Computed values

According to DFT (PBE), monoclinic Li2GaAlS4 (Pc) has a ρ of 2.43 g/cm3, an energy relative to the most stable decomposition products of 1 meV per atom and an atomisation energy per atom of 3.86 eV per atom.

According to r²SCAN+rVV10, TlY2O3Cl3 (P-3m1) has a volume of 19 A^3/atom.

At the r2SCAN meta-GGA level, tetragonal AgSr2CuO4 (P4/mmm) shows a shear modulus μ of 59 GPa and a Young's modulus of elasticity of 151 GPa.

According to r2SCAN meta-GGA, tetragonal ZrMnFePt5 (P4/mmm) has a ρ of 15.96 g/cm3, an energy relative to the most stable decomposition products of 18 meV per atom, an atomisation energy per atom of 6.07 eV per atom and a Fermi-level density of states of 0.28 per eV per atom.